rev-vdW-DF2 gives atomic O on the Co/Si-terminated CoSi2(110) surface (the most weakly bound atom of an adsorbed layer of 9.9 O atoms/nm² (8 per cell), with the others left on the surface, most stable site) a z(O) − z(top atoms of clean surface) of 1.30 Å, a shortest O–Si distance of 1.68 Å, a distance d_O–O to the nearest neighbouring O of the overlayer of 2.67 Å and a q_Bader(O) of -1.56 e.